DFT results

Crystal  Functional  Remark  Result
bond scission of adsorbed Al(CH2CHCH2)(C2H5) that gives Al(CH2CHCH2)* and C2H5* on the Al-terminated (100) surface of NiAl  harmonic transition-state theory on optB88-vdW//rev-vdW-DF2  the same calculation in rev-vdW-DF2 missed its lab check on barriers; the barrier may be far too high, as the path may not begin at the reactant's lowest pose  log10 of the forward rate constant in s⁻¹ (200 °C) 1.8; log10 of the forward rate constant in s⁻¹ (300 °C) 3.6; log10 of the forward rate constant in s⁻¹ (400 °C) 4.9; log10 of the backward rate constant in s⁻¹ (300 °C, per site at unit coverages) 2.3
dissociation of adsorbed CH3C(CH2)CH3 into CH3C(CH2)CH2* and H* on Al-terminated Ni2Al3(10-11)  harmonic transition-state theory on optB88-vdW//rev-vdW-DF2  the same calculation in rev-vdW-DF2 missed its lab check on barriers  log10 of the forward rate constant in s⁻¹ (200 °C) 1.7; log10 of the forward rate constant in s⁻¹ (300 °C) 3.7; log10 of the forward rate constant in s⁻¹ (400 °C) 5.2; log10 of the backward rate constant in s⁻¹ (300 °C, per site at unit coverages) 1.3; log10 of the reaction probability per collision from the gas (300 °C) -0.5